HSE06 hybrid DFT run on c-BN, S_N, charge +1 finished: on-site force constant of S (in any direction) = 44.1 eV/Å²
DFT (PBEsol) run on cubic BAs, S_As, charge +1 finished: on-site force constant of S (in any direction) = 15.1 eV/Å²
r2SCAN meta-GGA run on bixbyite In2O3 (Ia-3), S on O's site, neutral finished: on-site force constant of S (softest direction) = 9.0 eV/Å², on-site force constant of S (intermediate direction) = 10.9 eV/Å², on-site force constant of S (stiffest direction) = 23.0 eV/Å²
DFT (PBEsol) run on InAs (indium arsenide), S_As, charge +1 (remark: the host's gap nearly or wholly closes in this functional) finished: on-site force constant of S (in any direction) = 5.6 eV/Å²
r2SCAN meta-GGA run on diamond-cubic Ge (Fd-3m), S on Ge's site, charge +1, 1 unpaired electron (remark: sensitive to a small gap between the defect's levels) finished: on-site force constant of S (softest direction) = 3.3 eV/Å², on-site force constant of S (intermediate direction) = 3.3 eV/Å², on-site force constant of S (stiffest direction) = 5.2 eV/Å²
r2SCAN meta-GGA run on α-Al2O3 (R-3c), S on O's site, neutral finished: on-site force constant of S (softest direction) = 13.1 eV/Å², on-site force constant of S (intermediate direction) = 30.1 eV/Å², on-site force constant of S (stiffest direction) = 41.0 eV/Å²